First-principles data

HSE06 on r2SCAN geometries gives an O atom (bonded to 1 In, 1 Ga and 1 Zn; 2.73 Å from the defect) at an O vacancy (charge +2; the missing O was bonded to 2 In, 1 Ga and 1 Zn; nearest metals Ga at 2.0 Å, Zn at 2.0 Å, In at 2.2 Å, In at 2.7 Å and In at 2.8 Å) in low-density non-crystalline InGaZnO4 (mass density 5.53 g/cm³) (remark: such values missed their lab check; a learned potential made the glass) a nuclear quadrupole coupling constant C_Q of ¹⁷O of 5.54 MHz. r2SCAN with semicore states predicts that an O atom (bonded to 1 In, 2 Ga and 1 Zn at 1.87 to 2.32 Å) in amorphous indium gallium zinc oxide with an atomic ratio of In:Ga:Zn = 2:1:1 (quenched, defect-free, sample ID 7) (remark: such values missed their lab check; a learned potential made the glass) has a nuclear quadrupole coupling constant C_Q of ¹⁷O of 2.98 MHz. r²SCAN predicts that an O atom (bonded to 3 In; 2.62 Å from the defect) at an O vacancy holding one H (charge +1; as H on metal; the missing O was bonded to 4 In; nearest metals In at 2.1 Å, In at 2.2 Å, In at 2.3 Å, In at 2.6 Å and In at 3.5 Å) in amorphous indium gallium zinc oxide with an atomic ratio of In:Ga:Zn = 10:1:1 (remark: such values missed their lab check; a learned potential made the glass) has a nuclear quadrupole coupling constant C_Q of ¹⁷O of 5.15 MHz and a quadrupolar asymmetry parameter ηQ of 0.34. HSE06 on r2SCAN geometries predicts that an O atom (bonded to 3 In and 1 Ga at 2.10 to 2.20 Å) in non-crystalline In-Ga oxide of metal composition In:Ga = 3:1 (quenched, defect-free, sample ID 4) (remark: such values missed their lab check; a learned potential made the glass) has a nuclear quadrupole coupling constant C_Q of ¹⁷O of 2.50 MHz. r²SCAN gives an O atom (bonded to 1 In and 3 Zn; 3.55 Å from the defect) at an O vacancy (charge +2; the missing O was bonded to 4 Zn; nearest metals Zn at 1.9 Å, Zn at 2.0 Å, Zn at 2.1 Å, Zn at 2.5 Å and Zn at 2.9 Å) in non-crystalline In-Zn oxide of metal composition In:Zn = 1:5 (remark: such values missed their lab check; a learned potential made the glass; the sign means little, as η is near 1) a nuclear quadrupole coupling constant C_Q of ¹⁷O of 1.70 MHz and a quadrupolar asymmetry parameter ηQ of 0.97. HSE06 on r2SCAN geometries gives an O atom (bonded to 1 In, 1 Ga and 2 Zn; 3.58 Å from the defect) at interstitial H (charge -1; as H on metal; nearest metals In at 1.7 Å, Ga at 1.9 Å, Zn at 2.9 Å, Ga at 3.0 Å and Ga at 3.2 Å) in amorphous In-Ga-Zn oxide (In:Ga:Zn = 3:1:2) (remark: such values missed their lab check; a learned potential made the glass; usually not the lowest form at this charge) a nuclear quadrupole coupling constant C_Q of ¹⁷O of -3.11 MHz. r²SCAN predicts that an O atom (bonded to 2 Ga and 2 Zn at 1.87 to 2.08 Å) in amorphous indium gallium zinc oxide with an atomic ratio of In:Ga:Zn = 1:1:4 (quenched, defect-free, sample ID 2) (remark: such values missed their lab check; a learned potential made the glass) has a nuclear quadrupole coupling constant C_Q of ¹⁷O of -2.32 MHz and a quadrupolar asymmetry parameter ηQ of 0.71.